{"compound": "reaction Ni(tmeda)Cl2(g) + Si3H8(g) → NiSi2(s) + tmeda(g) + SiCl2(g) + 4 H2(g)", "system": "tmeda: tetramethylethylenediamine", "method": "RPBE//rev-vdW-DF2", "remark": "this method missed its lab check, putting depositions too far uphill", "reaction energy from total electronic energies [eV]": -0.92, "reaction free energy at 200 °C with each gas at 1 bar [eV]": -3.53, "reaction free energy at 300 °C with each gas at 1 bar [eV]": -4.00, "reaction free energy at 400 °C with each gas at 1 bar [eV]": -4.48}
{"compound": "C15 LaPt2", "system": "r2SCAN lattice parameters and atomic positions", "method": "HSE", "areal ballistic conductance for transport normal to the (001) plane [×10¹⁵ S/m²]": 0.264, "areal ballistic conductance for transport normal to the (110) plane [×10¹⁵ S/m²]": 0.274, "areal ballistic conductance for transport normal to the (111) plane [×10¹⁵ S/m²]": 0.279}
{"compound": "the reaction HCOOH* → HCOO* + H* on Mo(110) precovered with 1.7 PhEt per nm²", "system": "1.75 nm² cell, PhEt: ethylbenzene", "method": "optB88-vdW//rev-vdW-DF2", "remark": "not checked against measurements; the search may have missed a lower arrangement of the layer", "ΔE_r (each adsorbed species calculated separately) [eV]": -1.19}
{"compound": "α-cristobalite SiO2(101) with 4.9 Q3 silanols (single Si-OH) per nm²", "system": "reaction O-WF5* + AlHMe2 → O-WHF4* + AlMe2F (ligand swap with a co-reactant; following O-H* + WF6 → O-WF5* + HF; the grafted W is bonded to one O of the surface), surface cell area 1.63 nm²", "method": "r2SCAN+rVV10", "ZPE(TS) − ZPE(adsorbed state) [eV]": 0.00, "ΔE_ZPE of the TS with respect to the separated reactants [eV]": 0.08, "change in zero-point energy on adsorption, before reaction [eV]": 0.08, "ZPE correction to the reaction energy, separated reactants → separated products [eV]": 0.05}
{"compound": "gaseous W(CO)(NH3)⁻", "system": "quartet, anion of: ammine(carbonyl)tungsten", "method": "ωB97M-V//ωB97X-D3(BJ)", "remark": "spin-contaminated", "spin-state splitting E_sextet − E_quartet (no ZPE) [eV]": 0.33}
{"compound": "cleavage of hydrogen from surface-bound COH, with CO and H both staying adsorbed, on tetragonal MoSi2(112) terminated by silicon", "method": "RPBE//rev-vdW-DF2", "remark": "not checked against measurements", "ΔE_r (each adsorbed species calculated separately) [eV]": -0.51}
{"compound": "monoclinic HfO2", "space_group": "P21/c", "system": "Mg on Hf's site next to N on O's site, charge +2, spin 1/2, on the O site with 3 Hf at a mean 2.08 Å, about C1 symmetry, nucleus: Mg with 4 O at 1.93 to 2.02 Å and 1 N at 2.03 Å, part of the defect, 2.03 Å from the atom with the most spin", "method": "HSE", "remark": "the isotropic part lacks core polarization", "²⁵Mg principal hyperfine coupling constant of smallest magnitude [MHz]": -10.6, "²⁵Mg A-tensor eigenvalue ranked second by absolute value [MHz]": -10.7, "²⁵Mg HFC principal component A_ii (largest in magnitude) [MHz]": -15.4}
{"compound": "the gas-phase dissociative ionization e⁻ + ZnMe2(NMe3) → ZnMe(NMe3) + CH3⁺ + 2 e⁻", "method": "ωB97M-V//ωB97X-D3(BJ)", "remark": "not checked against measurements", "thermodynamic energy threshold E_thr at 0 K [eV]": 12.95}
{"compound": "Ru2Al3 intermetallic", "space_group": "I4/mmm", "system": "interstitial Al", "method": "RPBE", "remark": "the same calculation in r2SCAN missed its lab check on diffusion in compounds; a lower path may exist; uses lower magnetic states in which it wasn't relaxed", "migration barrier along c [eV]": 1.74, "activation energy for diffusion along c (formation + migration), stoichiometric crystal at 300 °C [eV]": 6.57}
{"compound": "reaction Ti(CH2)(CH3)Cp2* → Ti(CH3)Cp2* + CH2* on Si-terminated C54-TiSi2(111)", "method": "rev-vdW-DF2", "remark": "this method missed its lab check", "activation energy (E_a) relative to the adsorbed reactant state [eV]": 0.70}
{"compound": "amorphous In-Zn oxide (In:Zn = 1:3)", "system": "O atom (bonded to 1 In and 4 Zn; 2.95 Å from the defect) at an O vacancy holding one H (charge +1; as H on metal; the missing O was bonded to 1 In and 3 Zn; nearest metals Zn at 2.0 Å, Zn at 2.0 Å, In at 2.4 Å, Zn at 2.4 Å and Zn at 3.2 Å)", "method": "HSE06 on r2SCAN geometries", "remark": "such values missed their lab check; a learned potential made the glass", "electric quadrupole coupling constant C_Q of the O-17 nucleus [MHz]": 1.64}
{"compound": "amorphous mixed oxide of indium, gallium and zinc in the atomic proportions 1:3:6", "system": "O atom (bonded to 1 In, 1 Ga and 2 Zn; 2.72 Å from the defect) at an O vacancy (charge 0; the missing O was bonded to 1 In, 1 Ga and 2 Zn; nearest metals Ga at 1.7 Å, Zn at 1.7 Å, Zn at 1.9 Å, In at 2.8 Å and Ga at 3.5 Å)", "method": "r²SCAN", "remark": "such values missed their lab check; a learned potential made the glass", "electric quadrupole coupling constant C_Q of the O-17 nucleus [MHz]": -2.45, "EFG asymmetry parameter η": 0.34}
{"compound": "amorphous mixed oxide of indium, gallium and zinc in the atomic proportions 2:1:3", "system": "O atom (neighbours Zn at 1.94 Å (which has 4 O), Zn at 1.98 Å (4 O), Zn at 1.98 Å (4 O), Zn at 2.07 Å (4 O); 2.52 Å from the defect) at interstitial H (charge 0; as H on metal; nearest metals Zn at 1.7 Å, Zn at 1.8 Å, Zn at 2.1 Å, Zn at 3.5 Å and Ga at 3.5 Å)", "method": "r²SCAN", "remark": "a learned potential made the glass; the structure isn't a minimum in HSE06; this form is never the stable one in HSE06", "l = 0 component of the spin population in the atom's PAW augmentation sphere [electrons]": 0.002, "p contribution to the atom's net spin in its projector augmented-wave (PAW) sphere [electrons]": 0.119}
{"compound": "vacancy-compensated La-doped Pca2₁ Hf0.5Zr0.5O2, La on 6.25% of cation sites and vacancies on 1.56% of O sites", "system": "-2% biaxial strain relative to the polar phase's (111) plane, lowest-energy orientation for this phase, one Hf15Zr15La2O63 SQS cell", "method": "r²SCAN", "remark": "not checked against measurements", "shortest cell edge in the pseudocubic setting [Å]": 5.055, "intermediate pseudocubic lattice parameter [Å]": 5.112, "largest of the three pseudocubic cell lengths [Å]": 5.250}
{"compound": "amorphous In-Ga oxide (In:Ga = 1:5)", "system": "Ga atom (neighbours O at 1.91, 1.92, 1.95, 2.02 and 2.06 Å; nearest metal Ga at 2.96 Å; 5.12 Å from the defect) at an O vacancy (charge +1; the missing O was bonded to 4 Ga; nearest metals Ga at 1.9 Å, Ga at 2.2 Å, Ga at 2.3 Å, Ga at 2.4 Å and Ga at 3.5 Å)", "method": "HSE06 on r2SCAN geometries", "remark": "not checked against measurements; a learned potential made the glass; it may ionize in a larger cell; this method's Ga and In couplings were 30 to 70% too small in two measured radicals; the isotropic part lacks core polarization; this form is never the stable one in HSE06", "isotropic component of the ⁶⁹Ga hyperfine coupling tensor [MHz]": 121, "gallium-69 principal hyperfine value of least magnitude [MHz]": 118, "⁶⁹Ga hyperfine coupling A_yy (intermediate-magnitude principal value) [MHz]": 119, "principal ⁶⁹Ga hyperfine coupling constant of largest magnitude [MHz]": 126}
{"compound": "hydrogenated amorphous silicon carbide (SiC:H) with 42% H (modelled as Si40C44H60)", "system": "reaction Si-Si + NH3 → Si-NH2 + H-Si of one molecule with one Si-Si bond, mean over 3 typical bonds", "method": "rev-vdW-DF2 on r2SCAN+rVV10 geometries", "remark": "the same calculation in r2SCAN+rVV10 missed its lab check on reaction energies; the glass is a bond-switching model; many such bonds gave no path; at some sites the attacked bond doesn't fully break", "reaction energy ΔE referenced to the isolated molecule and the bare glass, negative if favorable [eV]": 1.30}
{"compound": "otherwise H-covered Si(110)", "system": "reaction SiCl2(g) → SiCl2* (addition to dangling bonds; the Si atom bridges the two sites) at two bonded surface atoms (bare Ge and bare Ge), 1.25 nm² cell", "method": "HSE06-D3(BJ)//r2SCAN+rVV10", "remark": "not checked against measurements", "energy of the product relative to the separated reactants [eV]": -1.98}
{"compound": "diamond (C)", "system": "Cl substitutional, charge -1, spin 1, about C2v symmetry, nucleus: C with 4 C at 1.53 to 1.55 Å, 2.33 Å from the atom with the most spin, mean of 2 alike", "method": "r2SCAN on HSE06 geometries", "atomic spin population (Voronoi partitioning) [electrons]": 0.017}
{"compound": "amorphous In-Zn mixed oxide with a molar In-to-Zn ratio of 2:1", "system": "O atom (bonded to 3 In and 1 Zn at 2.10 to 2.21 Å), melt-quench model no. 2, without defects", "method": "LAK on r2SCAN geometries", "remark": "such values missed their lab check; a learned potential made the glass", "electric quadrupole coupling constant C_Q of the O-17 nucleus [MHz]": -2.49}
{"compound": "Hf0.5Zr0.5O2 on SiO2 (both amorphous)", "system": "Si atom (bonded to 4 O at 1.57 to 1.62 Å; 5.8 Å into the amorphous SiO2 from the interface) in a stack", "method": "r2SCAN ΔSCF on HSE06 geometries", "remark": "atoms' shifts narrowly missed their lab check; one small model of the interface; the frozen core made Si's shifts 12% too large in test molecules", "Si 2p BE shift (reference: mean peak position inside the amorphous SiO2 film) [eV]": -0.17}
{"compound": "amorphous mixed oxide of indium, gallium and zinc in the atomic proportions 1:4:1", "system": "metal with a share of the trapped electrons at an O vacancy holding one H (charge -1; with two electrons trapped on metals)", "method": "r2SCAN ΔSCF", "remark": "not checked against measurements; a learned potential made the glass; some sites include a lasting rearrangement of the glass; most sites are probably less stable than at charge +1", "1σ spread of the In 3d core-level binding-energy shift over 4 sites where that atom is In [eV]": 0.37}
{"compound": "reduced-density amorphous InGaZnO4 (ρ = 5.24 g cm⁻³)", "system": "Zn atom (bonded to 4 O; 2.67 Å from the defect) at an O vacancy (charge +2; the missing O was bonded to 1 In, 1 Ga and 1 Zn; nearest metals In at 2.5 Å, Zn at 2.7 Å, Ga at 2.8 Å, Zn at 3.0 Å and In at 3.1 Å)", "method": "LAK on r2SCAN geometries", "remark": "such values missed their lab check; a learned potential made the glass", "electric quadrupole interaction constant C_Q(⁶⁷Zn) [MHz]": 21.1}
{"compound": "aqueous [NbO(OH)2(H2O)3]⁺", "system": "distorted octahedral, singlet", "method": "ωB97M-V/SMD//B3LYP-D4 with no outer waters", "HOMO level [eV]": -11.455, "E_LUMO (possibly a diffuse state) [eV]": 0.440, "continuum-model energy of solvation [kJ mol⁻¹]": -406.2, "dipole moment relative to the centre of mass [D]": 13.48}
{"compound": "Pt5HgP (platinum mercury phosphide)", "space_group": "P4/mmm", "system": "r2SCAN lattice parameters and atomic positions", "method": "HSE", "areal ballistic conductance for transport normal to the (001) plane [×10¹⁵ S/m²]": 0.386, "areal ballistic conductance for transport normal to the (100) plane [×10¹⁵ S/m²]": 0.463, "areal ballistic conductance for transport normal to the (110) plane [×10¹⁵ S/m²]": 0.454, "areal ballistic conductance for transport normal to the (101) plane [×10¹⁵ S/m²]": 0.459, "areal ballistic conductance for transport normal to the (111) plane [×10¹⁵ S/m²]": 0.460}
{"compound": "IrTe2", "space_group": "P-3m1", "system": "r2SCAN structure", "method": "r²SCAN", "remark": "without dispersion, so weakly bound layers or chains may lie too far apart", "areal ballistic conductance for transport normal to the (0001) plane [×10¹⁵ S/m²]": 0.430, "areal ballistic conductance for transport normal to the (10-10) plane [×10¹⁵ S/m²]": 0.602, "areal ballistic conductance for transport normal to the (11-20) plane [×10¹⁵ S/m²]": 0.598, "areal ballistic conductance for transport normal to the (10-11) plane [×10¹⁵ S/m²]": 0.556}
{"compound": "WSi2", "space_group": "I4/mmm", "system": "Ag on W's site, rich limits set by the pure elements or spontaneous vacancies, ignoring other compounds", "method": "RPBE on r2SCAN geometries", "remark": "not checked against measurements; may not be converged with the cell's size", "defect formation energy of dissolved Ag, W-rich chemical potentials, bulk Ag reference [eV]": 3.78, "defect formation energy of dissolved Ag, Si-rich chemical potentials, bulk Ag reference [eV]": 2.87}
{"compound": "Gd-doped layered hexagonal AlN (25% of cation sites, layers held flat)", "system": "relaxed lattice parameters and positions (zero stress), one Al36Gd12N48 SQS, no configurational averaging", "method": "HSE06 on r2SCAN+rVV10 geometries", "remark": "this method missed its lab check; 4f levels left out", "computed band gap (counting any defect levels) [eV]": 2.39}
{"compound": "the aqueous cleavage of the Si-N bond of Si(NH2)2-NH in the ring Si(NH2)2NH(SiH2NH)2 (a cluster model of silicon nitride) by acid hydrolysis with H3O⁺", "system": "3 further explicit waters, etchant at 1 mol/L, associative path", "method": "ωB97M-V/SMD//B3LYP-D4", "remark": "this method missed its lab check", "relative Gibbs energy of the pre-reactive complex (25 °C, separated reactants as zero) [kJ mol⁻¹]": -19.9, "first transition-state free energy referenced to the reactants at infinite separation (silicon–oxygen bond formation, 25 °C) [kJ mol⁻¹]": 6.0, "free energy of intermediate 1 (adduct) at 25 °C with respect to the separated reactants [kJ mol⁻¹]": -7.1, "Gibbs free energy of TS2 (2 H transfers) relative to the separated reactants at 25 °C [kJ mol⁻¹]": 17.1, "G(INT2, adduct) − G(separated reactants) at 25 °C [kJ mol⁻¹]": -13.3, "Gibbs energy ΔG of transition state 3 (involving 2 hydrogen transfers) at 25 °C referenced to the reactants at infinite separation [kJ mol⁻¹]": 14.4}
{"compound": "S-substituted SnO2 (P42/mnm, O-site dopant fraction x = 2.08%, N_S = 1.1×10²¹ cm⁻³)", "system": "periodic array of neutral dopants, at the undoped r2SCAN lattice, site symmetry m, no spin-orbit coupling", "method": "HSE06 on r2SCAN geometries", "remark": "not checked against measurements; another form is close in energy, and other methods may prefer it", "computed mean energy of the lowest impurity band in the gap (above the valence band edge) [eV]": 0.10, "computed bottom of the lowest impurity band in the gap (above the valence band edge) [eV]": 0.06, "computed top of the lowest impurity band in the gap (above the valence band edge) [eV]": 0.17, "filling of the lowest impurity band in the gap [%]": 100, "share on S of the lowest impurity band in the gap [%]": 23, "share on S's neighbors of the lowest impurity band in the gap [%]": 9}
{"compound": "Ge (Fd-3m) with Al on 0.463% of the Ge sites (2.0×10²⁰ cm⁻³)", "system": "periodic array of neutral dopants, at the undoped r2SCAN lattice, no spin-orbit coupling, conduction band edge taken at L", "method": "TASK on r2SCAN geometries", "remark": "the same calculation in HSE06 missed its lab check", "shift of the absorption edge to higher energy in the dopant-free host with the same number of holes in jellium [eV]": 0.334, "hole optical effective mass (undoped host, same hole concentration, jellium background) [m0]": 0.239, "unscreened intraband plasma energy ħω_p of the undoped host cell charged with an equal number of holes in jellium [eV]": 1.08}
{"compound": "the aqueous cleavage of the Ga-O bond of Ga(OH)2(H2O)-OZn(OH)(H2O)2 (a cluster model of an oxide of In, Ga, Zn or Sn, such as IGZO or ITO) by acid hydrolysis with H3O⁺", "system": "3 further explicit waters, etchant at 1 mol/L, hydrolysis", "method": "ωB97M-V/SMD//B3LYP-D4", "remark": "this method missed its lab check; the metal has fewer neighbors than in many solids, so may react far more easily than its film; the metal may hold too few waters; ωB97M-V's barriers on metals are below measured ones; forms with a further bridge, which can be much lower, were left out", "Δ‡G at 25 °C (greatest increase from the reactants or any preceding local minimum) [kJ mol⁻¹]": 69.7, "log10 of the reaction rate per bond in 1/s from the Eyring equation at 25 °C with 1 M etchant": 0.6}
{"compound": "Si(111) capped by a monolayer of H, one on each topmost Si", "system": "etch step (*Si)SiF3 + HF(g) + NH3(g) → *SiH + NH3(g) + SiF4(g) (HF breaking the last Si-Si back bond, with NH3 as the proton's relay; once the site has reacted with 2 HF), surface unit cell of 1.15 nm²", "method": "HSE06-D3(BJ)//r2SCAN+rVV10", "remark": "not checked against measurements", "total binding energy of the two co-adsorbed molecules before reaction (negative if bound) [eV]": -0.90, "ΔE (separated reactants → separated products) [eV]": -1.55, "reaction energy before product desorption, relative to the separated reactants [eV]": -1.97, "total desorption energy of both volatile products [eV]": 0.42}